First-principles data

## Ir interstitial in a-La2Hf2O7, defect charge -1, energetically preferred site of each cell, arithmetic mean over cells
r2SCAN results
remark: this method missed its lab check; a learned potential made the glass
d_min(Ir–X), X = any neighbouring atom: 2.04 Å